Compound  Space group  System  Method  Result  experimental value
CuN2P  I-42d, tetragonal  (110) face, 6.2 Å thin film  PET-OMAD-S (machine-learned potential)  surface energy 1.59 J m-2  -
zinc-blende CdSe  F-43m  (110) surface, 8.6 Å film  GLLB-SC  calculated minimum direct band gap 2.602 eV  bulk CdSe (sphalerite, F-43m): band gap = 1.7 eV (300 K, direct)